Simulation summary

crystal	space group	case	functional	remark	result
H at the Σ5 symmetric tilt grain boundary on the (310) plane with [001] tilt axis in fcc Cu	-	solute concentration at the boundary of 1 atom/0.81 nm²	PBEsol	the same calculation in r2SCAN missed its lab check	segregation energy from interstitial solution in bulk copper to the energetically most favourable site (negative if bound) -0.21 eV
aqueous species Zr(NH3)(OH)2(H2O)5²⁺	-	spin singlet, dodecahedral coordination	ωB97M-V/SMD//B3LYP-D4 with 12 explicit outer waters	-	total IAO charge on the outer water molecules 0.45 e
Si vacancy with added 3 H near the interface of SiO2 on the polar faces of 4H-SiC	-	3.2 Å deep in 4H-SiC, interface 1, Si-face (0001) 4H-SiC/SiO2	r²SCAN	one site in one model; not checked against measurements	passivation energy gain relative to 3 free H atoms (positive = bound), for charge -1 both with and without the added atoms 12.21 eV; binding energy (positive if bound) relative to 3 free H atoms (Fermi level at mid-gap of 4H-SiC) 12.21 eV; binding energy (positive if bound) relative to 3 free H atoms (Fermi level at the CBM of 4H-SiC) 11.11 eV
the reaction AlI3* + CuI* → AlI4* + Cu* on Al-terminated θ-CuAl2(001)	-	-	RPBE//rev-vdW-DF2	this method puts whole depositions too far uphill; an adsorbate has partly split; the surface itself rearranges	ΔE of reaction with adsorbates at infinite separation 0.65 eV
TiN	Fm-3m	dissolved Li, rich limits set by the pure elements or spontaneous vacancies, ignoring other compounds	optB86b-vdW on r2SCAN geometries	not checked against measurements	equilibrium activation energy for diffusion by the interstitial mechanism, relative to its most stable site (Ti-rich limit) 5.13 eV; equilibrium activation energy for diffusion by the interstitial mechanism, relative to its most stable site (N-rich limit) 7.65 eV
methylated amorphous SiO2 (a model of SiOCH), with 2.8 Si-CH3 and 1.4 OH per nm², carrying the product of O-H* + MoO2Br2 → O-MoO2Br* + HBr	-	reaction MoO2Br* + H2 → MoHO2* + HBr, 1.45 nm² cell, gas at 10 Pa	transition-state theory on ωB97M-V//r2SCAN+rVV10	not checked against measurements; one patch of a glass that a learned potential made; the slab may have a lower form	activation energy for reaction out of the adsorbed state from the Arrhenius equation at 250 °C 1.51 eV; decadic logarithm of the rate coefficient in s⁻¹ for reaction out of the adsorbed state at 250 °C -4.8; log10(k_−1/s⁻¹) for the reverse step at 250 °C 7.0; Arrhenius activation energy for product desorption into the gas phase at 250 °C 0.25 eV; 250 °C desorption rate constant of the gaseous product, as log10(k/s⁻¹) 12.1; lg of the reactive collision probability at the surface at 250 °C -17.3
CFO* dissociation to CF* + O* at the (111) surface of iridium	-	-	RPBE//rev-vdW-DF2	-	activation energy from the adsorbed reactant 1.92 eV
antipolar Hf0.5Zr0.5O2 (orthorhombic, Pbca, No. 61) with cation-site occupancies of 12.5% Gd and 6.25% Ce and a compensating O-site vacancy fraction of 3.12%	-	0 GPa, Hf13Zr13Gd4Ce2O62 quasirandom supercell, single configuration	HSE06 on r2SCAN+rVV10 geometries	not checked against measurements; the polar phase is strongly distorted; a more distorted form of the stress-free polar phase is lower; the antipolar phase is strongly distorted; 4f levels left out	HOMO offset relative to the polar orthorhombic Pca2_1 phase, with levels aligned at the anions -0.03 eV; E_CBM − E_CBM(polar Pca21 phase), aligned at the anions -0.40 eV
polar Pca2₁ ZrO2 containing In on 6.25% of cation sites together with compensating O-site vacancies on 1.56% of O sites	-	0 GPa, Zr30In2O63 quasirandom supercell, single configuration	r2SCAN+rVV10	not checked against measurements	theoretical electronic band gap (counting any defect levels) 3.8 eV
α-aluminum oxide	-	O_{i}–La_{Al} pair, charge +1, C1 symmetry, local vibrational mode: the only one, mainly a stretch of O-O	RPBE at r2SCAN's lattice	its lab check passed, but had no case like this	harmonic vibrational frequency 1081 cm⁻¹
interstitial H near the interface of amorphous Al2O3 on β-Ga2O3(-201)	-	4.0 Å into the β-Ga2O3 from interface 2, bonded to 1 O at charge +1, bonded to 2 Ga at charge -1, Fermi level at the VBM of β-Ga2O3, against H2 molecules	r²SCAN	one site in one model; not checked against measurements	ΔH_f (q = +1) -2.34 eV; ΔH_f (q = -1) 4.53 eV
antipolar o-HfO2 (Pbca) with 3.12% Ca cation substitution compensated by 1.56% vacancies on the O sublattice	-	in-plane cell vectors of the polar phase's (111) plane scaled by +2% biaxial strain, own orientation of lowest energy, one special quasi-random Hf31CaO63 cell	r2SCAN+rVV10	-	V/N_cation 34.00 Å³; average in-plane stress (positive = tensile, negative = compressive) 8.1 GPa
Hf-doped ZnO (P63mc, 1.39% of Zn sites substituted, 5.9×10²⁰ cm⁻³)	-	non-SOC calculation, ordered array of neutral impurities, host at its undoped r2SCAN lattice constants	LAK on r2SCAN geometries	not checked against measurements	host-core-aligned shift of the valence band maximum (VBM) with doping -0.010 eV; fraction of spectral weight preserved at the valence band edge 92 %; projection of the VBM state onto Hf 0.0 %; shift of the conduction band minimum on doping, referenced to the host atomic cores -0.030 eV; Bloch spectral weight of the CB edge 99 %; fraction of the conduction band edge state on hafnium 0.9 %
gaseous Sb(SiH3)3	-	name: tris(silyl)antimony	ωB97X-D3(BJ)	-	q_Hirshfeld(Sb) 0.00 e; Hirshfeld charge on each silyl ligand 0.00 e
an O vacancy in amorphous In-Ga-Zn oxide (In:Ga:Zn = 2:1:1)	-	mean over 6 sites with 3 In + 1 Zn around the O site	HSE06	a learned potential made the glass; probably too shallow; leaves out levels buried in the valence band; some of its traps are shallow in r2SCAN, and may ionise in a larger cell	filled Kohn-Sham defect level relative to the conduction band minimum, charge 0 -1.04 eV
a-InGaZnO (In:Ga:Zn = 2:1:2)	-	O atom (bonded to 1 Ga and 3 Zn; 3.15 Å from the defect) at an O vacancy holding one H (charge -1; as H on metal; the missing O was bonded to 1 In, 1 Ga and 1 Zn; nearest metals Ga at 1.9 Å, Zn at 1.9 Å, In at 2.2 Å, In at 3.5 Å and Ga at 3.5 Å)	r²SCAN	such values missed their lab check; a learned potential made the glass; it may ionize in a larger cell; metals trap two of the electrons, and in HSE06 such forms are almost never as stable as charge +1	¹⁷O quadrupole coupling C_Q (eQV_zz/h) 1.10 MHz; asymmetry parameter η of the electric field gradient tensor 0.81